Q: What does PBEsol give for a (110)-oriented surface of tetragonal RuCoNi (No. 107) (d_slab = 10.8 Å)?
A: The near-Fermi-level density of states (DOS, window half-width ≈ 0.2 eV) is 1.546 states/eV per atom, the spin polarisation near the Fermi level is -11.97 % and the maximum atom-resolved spin moment is 1.519 μB.